Calculated properties

bare TiN(100) versus amorphous SiO2 with 4.1 OH per nm², initial uptake of dichlorobis(cyclopentadienyl)hafnium with no inhibitor, precursor at 10 Pa by transition-state theory on rev-vdW-DF2//r2SCAN+rVV10 (no better than guessing on published processes) (remark: this method missed its lab check on sticking probabilities; first steps on ideal surfaces, not a film's selectivity; one patch of a glass that a learned potential made; the limits are for a further step that takes 1 s or no time; the reference surface relaxed to a lower form; the slab has a lower form; this approach missed its lab check on selectivity; uptake on SiO2 may be too low; uptake on TiN(100) may be too low) → lower limit of log10 of the uptake rate on TiN(100) over that on SiO2 (150 °C) -2.4, lower limit of log10 of the uptake rate on TiN(100) over that on SiO2 (250 °C) -1.5, lower limit of log10 of the uptake rate on TiN(100) over that on SiO2 (350 °C) -0.9, upper limit of log10 of the uptake rate on TiN(100) over that on SiO2 (150 °C) 3.3, upper limit of log10 of the uptake rate on TiN(100) over that on SiO2 (250 °C) 3.1, upper limit of log10 of the uptake rate on TiN(100) over that on SiO2 (350 °C) 3.0
monoclinic hafnium oxide, lanthanum–vacancy complex (La_Hf–Va_O), charge 0, spin 1/2, on the O site with 3 Hf at a mean 2.08 Å, about C1 symmetry, nucleus: O with 4 Hf at 2.12 to 2.29 Å, 2.12 Å from the atom with the most spin by r2SCAN on HSE06 geometries (remark: in a test radical the isotropic part was over 25% off the all-electron value) → isotropic ¹⁷O hyperfine coupling a -20.0 MHz, axial ¹⁷O hyperfine coupling b (A∥ = a + 2b) -2.09 MHz
F at the Σ9 (114)[1-10] symmetric tilt grain boundary in bcc W, one solute atom per 0.85 nm² by r2SCAN (remark: not checked against measurements) → free-surface segregation energy from a substitutional site in bulk W (negative if bound) (solute left where the cleavage finds it) -7.29 eV
gas-phase dissociative electron attachment e⁻ + SnH(OMe) → Sn(OMe)⁻ + H by CCSD(T)//ωB97X-D3(BJ) (remark: not checked against measurements) → thermochemical threshold energy at 0 K 1.72 eV
niobium (Nb), cobalt substitutional by RPBE (remark: the same calculation in PBEsol missed its lab check) → relaxation volume -8.2 Å³, slope of the formation energy with tensile biaxial strain in the (110) plane 44 meV/%, slope of the formation energy with tensile strain under uniaxial stress along [100] 25 meV/%
niobium arsenide (NbAs) (space group I4₁md, tetragonal), freestanding 1.18 nm thick membrane with (001) surface orientation, made, 8 atomic layers, unlike faces with the top one Nb-terminated by RPBE on rescaled r2SCAN geometries → largest atomic magnetic moment 1.05 μB, lowest atomic magnetic moment (negative if opposed to the largest) -0.03 μB, net sum of the atomic magnetic moments (per 8-atom cell) 1.08 μB
the reaction Al(CH3CH(CH2)CH3)3I* → Al(CH3CH(CH2)CH3)3* + I* on Al-terminated Al3Ti(110) by r2SCAN+rVV10//rev-vdW-DF2 (remark: this method puts whole depositions too far uphill) → reaction energy (each species adsorbed separately) -0.19 eV
AuCl⁻ + PF₃⁺ ion-pair channel of gas-phase AuCl(PF₃) under electron impact by PBE0-D3(BJ)//ωB97X-D3(BJ) (remark: not checked against measurements) → thermochemical threshold energy at 0 K 11.47 eV
gas-phase ion-pair formation e⁻ + Ir(thd)(CO) → Ir(thd)⁻ + CO⁺ + e⁻, thd: 2,2,6,6-tetramethyl-3,5-heptanedionato by r2SCAN-D4//ωB97X-D3(BJ) (remark: not checked against measurements; a ground state's spin is unsure) → thermochemical threshold energy at 0 K 16.49 eV
an O vacancy near the interface of monoclinic ZrO2(001) on amorphous SiO2, 5.9 Å into the monoclinic ZrO2 from interface 1, at a site bonded to 3 Zr, Fermi level at the VBM of monoclinic ZrO2, against O2 molecules by HISS (remark: one site in one model; not checked against measurements) → formation energy (charge +2) -2.07 eV, formation energy (charge +1) 2.06 eV, formation energy (charge 0) 6.76 eV, formation energy (charge -1) 12.54 eV, formation energy (charge -2) 18.66 eV
the gas-phase reaction SbF3 → SbF2 + F by ωB97M(2)//PBE0-D3(BJ) → bond dissociation enthalpy at 298 K 486.2 kJ/mol
gas-phase dissociative electron attachment e⁻ + SnMe2(SiH3) → SnMe2⁻ + SiH3 by r2SCAN-D4//ωB97X-D3(BJ) (remark: not checked against measurements) → thermochemical threshold energy at 0 K 0.77 eV